Calculated properties

boron nitride (BN) [F-43m, #216], Cu interstitial at the (111) coherent twin boundary, rotational twin, charge state +1
functional: HSE06 on r2SCAN geometries
remark: not checked against measurements
minimum segregation energy over sites in the planar fault, for the side of the polar fault on which the defect has the lower energy, negative if bound to the fault: -0.605 eV

scandium trialuminide (Al3Sc) [Pm-3m, #221], Cr substituting for Al at the (111) coherent twin boundary
functional: RPBE on r2SCAN geometries
remark: not checked against measurements
E_seg at the site nearest the fault plane, negative for binding: -0.073 eV

elemental ruthenium (Ru) [P63/mmc, #194], substitutional Ge on the Ru site at the maximum of the generalized stacking fault energy (GSFE) curve for 1/3[1-100] slip on the (0001) plane
functional: RPBE on r2SCAN geometries
remark: not checked against measurements; the reference site may not be converged
E_seg at the site nearest the fault plane, negative for binding: -0.576 eV

gallium mononitride (GaN) [P63mc, #186], Mg_Ga at the (11-20) prismatic stacking fault, R = 1/2[1-101], q = -1
functional: r²SCAN
remark: not checked against measurements
E_seg at the site nearest the fault plane, negative for binding: -0.146 eV

aluminum monophosphide (AlP) [F-43m, #216], substitutional Ge on the Al site at the (111) intrinsic stacking fault, net charge +1 e
functional: r2SCAN (VASP)
remark: not checked against measurements; uncertain by about 0.005 eV from the potential step across the fault
dopant segregation energy at the site closest to the fault plane, taken from the side of the polar fault with the lower dopant energy, negative values meaning segregation is favored: 0.054 eV
dopant segregation energy at the most favorable site near the fault, taken from the side of the polar fault with the lower dopant energy, negative values meaning segregation is favored: 0.018 eV

carborundum (SiC) [P63mc, #186], substitutional Hf on the Si site at the (4,2) single Shockley stacking fault on the (0001) plane, 6H polytype, Zhdanov notation read towards the Si face, charge state 0
functional: r²SCAN
remark: not checked against measurements
E_seg at the site nearest the fault plane, negative for binding: 0.182 eV
segregation energy at the lowest-energy site near the fault (negative = bound): -0.010 eV

elemental silicon (Si) [P63/mmc, #194], substitutional Ti on the Si site at the I3 (T2) (0001) stacking fault, net charge 0 e
functional: HSE06 on r2SCAN geometries (VASP)
remark: not checked against measurements
E_seg at the site nearest the fault plane, negative for binding: 0.074 eV
segregation energy at the lowest-energy site near the fault (negative = bound): 0.062 eV

tantalum disilicide (TaSi2) [P6222, #180], substitutional Sb on the Si site at a stacking fault on the (0001) plane, fault vector 1/6[2-1-10]
functional: r²SCAN
remark: not checked against measurements
E_seg at the site nearest the fault plane, negative for binding: -0.221 eV
segregation energy at the lowest-energy site near the fault (negative = bound): -0.530 eV
Δγ per 1% of sites (dilute random solution estimate): -4.6 mJ/m²

Ge [Fd-3m], Zr on Ge's site at the coherent twin boundary on (111), charge 0
functional: PBEsol on rescaled r2SCAN geometries (VASP)
remark: not checked against measurements; a lower structure may be missing
E_seg at the site nearest the fault plane, negative for binding: 0.146 eV
segregation energy at the lowest-energy site near the fault (negative = bound): -0.492 eV

metallic rhodium (Rh) [Fm-3m, #225], Cu substituting for Rh at the (111) coherent twin boundary
functional: r²SCAN
remark: not checked against measurements
E_seg at the site nearest the fault plane, negative for binding: -0.076 eV

gallium(III) antimonide (GaSb) [F-43m, #216], Sb vacancy at an APB lying on the (110) plane, net charge +1 e
functional: r2SCAN (VASP)
remark: not checked against measurements
E_seg at the site nearest the fault plane, negative for binding: -0.740 eV

W in place of one Pt atom in the top plane of the Pt(111) surface
functional: BEEF-vdW on rescaled rev-vdW-DF2 geometries
remark: the same calculation in rev-vdW-DF2 missed its lab check on pure metals; reference state: run without spin, though it may be magnetic
segregation energy ΔE_seg referenced to a like site 4.6 Å beneath the surface (negative values favour this site): 1.12 eV

InN [P63mc], interstitial Na at the I2 stacking fault on (0001), charge +1
functional: PBEsol on r2SCAN geometries
remark: not checked against measurements
minimum segregation energy over sites in the planar fault, for the side of the polar fault on which the defect has the lower energy, negative if bound to the fault: 0.286 eV
dopant segregation energy at the most favorable site near the fault, taken from the side of the polar fault with the lower dopant energy, negative values meaning segregation is favored: 0.002 eV

Co/Si-terminated CoSi(100) with one Co atom 0.1 Å below the surface replaced by Al
functional: r2SCAN+rVV10 on rescaled rev-vdW-DF2 geometries
remark: the same calculation in rev-vdW-DF2 missed its lab check on pure metals; the slab may have a lower magnetic state
segregation energy ΔE_seg referenced to a like site 4.3 Å beneath the surface (negative values favour this site): -1.42 eV

aluminium (Al) [Fm-3m, #225], In substituting for Al at the (111) coherent twin boundary
functional: PBEsol on rescaled r2SCAN geometries (VASP)
remark: not checked against measurements
E_seg at the site nearest the fault plane, negative for binding: -0.051 eV

iridium (Ir) [Fm-3m, #225], substitutional Pb on the Ir site at the (111) intrinsic stacking fault
functional: r²SCAN
remark: not checked against measurements
E_seg at the site nearest the fault plane, negative for binding: -0.305 eV

zinc monoselenide (ZnSe) [F-43m, #216], Li interstitial at the (111) coherent twin boundary, rotational twin, charge state +1
functional: PBEsol on r2SCAN geometries
remark: not checked against measurements
minimum segregation energy over sites in the planar fault, for the side of the polar fault on which the defect has the lower energy, negative if bound to the fault: -0.001 eV
dopant segregation energy at the most favorable site near the fault, taken from the side of the polar fault with the lower dopant energy, negative values meaning segregation is favored: -0.003 eV

BAs [F-43m], Sn on As's site at the coherent twin boundary on (111), a rotation twin, charge -1
functional: HSE06 on r2SCAN geometries (VASP)
remark: not checked against measurements; uncertain by about 0.005 eV from the potential step across the fault
dopant segregation energy at the site closest to the fault plane, taken from the side of the polar fault with the lower dopant energy, negative values meaning segregation is favored: -0.085 eV

aluminium nitride (AlN) [P63mc, #186], Zr substituting for Al at the I2 intrinsic stacking fault on (0001), net charge +1 e
functional: HSE06 on r2SCAN geometries
remark: not checked against measurements
dopant segregation energy at the site closest to the fault plane, taken from the side of the polar fault with the lower dopant energy, negative values meaning segregation is favored: 0.379 eV
dopant segregation energy at the most favorable site near the fault, taken from the side of the polar fault with the lower dopant energy, negative values meaning segregation is favored: 0.011 eV

ruthenium monoaluminide (RuAl) [Pm-3m, #221], Pd substituting for Al at the (110) antiphase boundary, 1/2[1-11] shift, after a sideways translation away from the ideal geometry
functional: r²SCAN
remark: not checked against measurements
E_seg at the site nearest the fault plane, negative for binding: -0.550 eV

substitutional Pt at a top-layer Si site of the Si-terminated IrSi(011) surface, crystal axes b, a, c in order of increasing length
functional: BEEF-vdW on rescaled rev-vdW-DF2 geometries
remark: the same calculation in rev-vdW-DF2 missed its lab check on pure metals; reference state: a whole plane shifted sideways, so it may depend on the slab's size
segregation energy ΔE_seg referenced to a like site 4.5 Å beneath the surface (negative values favour this site): -1.23 eV

copper (Cu) [Fm-3m, #225], gallium at a substitutional copper site at the extrinsic stacking fault on the (111) plane
functional: PBEsol on r2SCAN geometries
remark: not checked against measurements
E_seg at the site nearest the fault plane, negative for binding: -0.057 eV
segregation energy at the lowest-energy site near the fault (negative = bound): -0.056 eV

gallium monophosphide (GaP) [F-43m, #216], substitutional Y on the Ga site at the (111) intrinsic stacking fault, net charge 0 e
functional: HSE06 on r2SCAN geometries (VASP)
remark: not checked against measurements
E_seg at the site nearest the fault plane, negative for binding: -0.180 eV

zinc monoxide (ZnO) [P63mc, #186], single O vacancy at the (10-10) polarity inversion boundary (IDB* structure), net charge 0 e
functional: HSE06 on r2SCAN geometries
remark: not checked against measurements
E_seg at the site nearest the fault plane, negative for binding: -0.069 eV
segregation energy at the lowest-energy site near the fault (negative = bound): -0.075 eV

tungsten silicide (WSi2) [I4/mmm, #139], substitutional Si on the W site at a stacking fault on the (110) plane, fault vector 1/4[1-11]
functional: PBEsol on r2SCAN geometries
remark: not checked against measurements; the reference site may not be converged
E_seg at the site nearest the fault plane, negative for binding: -0.615 eV

gold (Au) [Fm-3m, #225], substitutional Rh on the Au site at the maximum of the generalized stacking fault energy (GSFE) curve for 1/6[11-2] slip on the (111) plane
functional: r²SCAN
remark: not checked against measurements
E_seg at the site nearest the fault plane, negative for binding: 0.121 eV
segregation energy at the lowest-energy site near the fault (negative = bound): 0.011 eV
Δγ per 1% of sites (dilute random solution estimate): 5.6 mJ/m²

molybdenum (Mo) [Im-3m, #229], Cr substituting for Mo at the (112) coherent twin boundary
functional: RPBE on r2SCAN geometries
remark: not checked against measurements; the guest's magnetic state differs between sites; this method finds another magnetic state
E_seg at the site nearest the fault plane, negative for binding: 0.089 eV
segregation energy at the lowest-energy site near the fault (negative = bound): -0.056 eV

nickel monoaluminide (NiAl) [Pm-3m, #221], Fe substituting for Ni at the (110) antiphase boundary, 1/2[1-11] shift, after a sideways translation away from the ideal geometry
functional: RPBE on r2SCAN geometries
remark: not checked against measurements
E_seg at the site nearest the fault plane, negative for binding: 0.159 eV
segregation energy at the lowest-energy site near the fault (negative = bound): 0.000 eV

C [Fd-3m], Ge on C's site at the coherent twin boundary on (111), charge 0
functional: PBEsol on r2SCAN geometries
remark: not checked against measurements
E_seg at the site nearest the fault plane, negative for binding: -0.307 eV

elemental tantalum (Ta) [Im-3m, #229], substitutional Mg on the Ta site at the maximum of the generalized stacking fault energy (GSFE) curve for 1/2[1-11] slip on the (110) plane
functional: r²SCAN
remark: not checked against measurements
E_seg at the site nearest the fault plane, negative for binding: -0.114 eV
Δγ per 1% of sites (dilute random solution estimate): -2.6 mJ/m²